gaseous Ru(MeCp)2, name: bis(methylcyclopentadienyl)ruthenium / B2GP-PLYP-D3(BJ)//ωB97X-D3(BJ) (remark: not checked against measurements) / adiabatic ionization energy: 7.07 eV
gaseous LaH, name: lanthanum monohydride / ωB97M-V//ωB97X-D3(BJ) (remark: not checked against measurements; spin-contaminated) / adiabatic ionization energy: 5.48 eV / vertical electron affinity: 0.56 eV / adiabatic electron affinity: 0.60 eV / anion vertical detachment energy: 0.67 eV